First-principles data

In experiments on Si (Fd-3m), the defect level below the conduction band is 0.0315 eV (for Na, donor, electrical). Calculations on the point defect Na(Si) in silicon with r²SCAN with HSE06 band edges yield an E(0/+) - E_VBM of 0.49 eV, a donor ionization energy (0/+) of 0.65 eV, an acceptor ionization energy (-/0) of 0.94 eV and an E_CBM - E(-/0) of 0.20 eV.